First-principles data

excess Mo atom in non-crystalline AlN, in the 0 charge state, mean over the most stable site of each cell by r²SCAN+rVV10 on r²SCAN geometries (remark: not checked against measurements; a learned potential made the glass) => solution energy referenced to bulk Mo 3.41 eV, E_sol vs. isolated Mo atom -2.58 eV
trigonal Ta2N in #162, Cu-for-N substitution, most favorable crystallographically distinct site by optB86b-vdW on r²SCAN geometries (remark: not checked against measurements) => dissolution energy of Cu with bulk Cu and N2 as reference states 6.38 eV
cubic RuAl in #221, Sn-for-Al substitution by r2SCAN (remark: not checked against measurements) => heat of solution of tin (references: bulk Sn and bulk Al) 1.23 eV
one additional Cu atom in normal-density a-SiO2 (bond-switching model), in the 0 charge state, mean over the most stable site of each cell by PBEsol on r²SCAN geometries (remark: not checked against measurements; the glass is a bond-switching model) => solution energy referenced to bulk Cu 3.79 eV, E_sol vs. isolated Cu atom -0.28 eV
excess Ru atom in non-crystalline HfSiO4, charge state q = +2, electron chemical potential at midgap, average over the cells' most stable sites by r²SCAN+rVV10 on r²SCAN geometries (remark: not checked against measurements; a learned potential made the glass) => solution energy referenced to bulk Ru 3.08 eV, E_sol vs. isolated Ru atom -3.59 eV
glassy SiO2 of low density, one CO2 molecule, most stable location in one simulation box, center-to-nearest-atom distance in undisturbed glass: 3.04 Å, shortest O···O contact: 2.95 Å by rev-vdW-DF2 on r²SCAN+rVV10 geometries (remark: not checked against measurements; the glass is a bond-switching model) => E_sol (vs. free gas, < 0 if bound) -0.35 eV
an extra Cu atom in amorphous Ta4N, relaxed from the largest voids, mean over sites by RPBE on r²SCAN geometries (remark: not checked against measurements; a learned potential made the glass) => solution energy referenced to bulk Cu -0.16 eV
TiN in Fm-3m, S trapped at a vacancy of N, S next to 6 Ti, including the vacancy's formation, S taken from H2S with release of H2, removed N referred to the pure element by RPBE on rescaled r²SCAN geometries (remark: not checked against measurements) => solution energy without ZPE correction 3.08 eV, solution energy E_sol with r²SCAN ZPE 3.03 eV
HfN in Fm-3m, Ni on N's site, rich limits set by the pure elements or spontaneous vacancies, ignoring other compounds by optB86b-vdW on r²SCAN geometries (remark: not checked against measurements) => heat of solution of bulk nickel at the Hf-rich limit 1.43 eV, heat of solution of bulk nickel at the N-rich limit 3.09 eV
amorphous organosilica (SiCOH) with a quarter of its siloxane linkages replaced by Si-CH2-Si (represented by Si32C16O48H32), one CO molecule, most stable location in one simulation box, center-to-nearest-atom distance in undisturbed glass: 2.76 Å, shortest contact: O···H 2.49 Å by r²SCAN on r²SCAN+rVV10 geometries (remark: not checked against measurements; the glass is a bond-switching model) => E_sol (vs. free gas, < 0 if bound) -0.07 eV
cubic Ni3Al in #221, B bound to the Ni vacancy, B next to 5 Ni, including the vacancy's formation, B taken from α-rhombohedral B, removed Ni referred to the pure element by r2SCAN (remark: not checked against measurements; run without spin, though r2SCAN would give the crystal moments) => solution energy without ZPE correction 0.39 eV
cubic Rh in #225, Br interstitial, most favorable site, Br 6-fold coordinated to Rh, μ_Br referenced to HBr consumed and H2 formed by r2SCAN (remark: not checked against measurements; the small cell strains the interstitial, raising its energy) => solution energy without ZPE correction 7.58 eV, ZPE-corrected solution energy 7.60 eV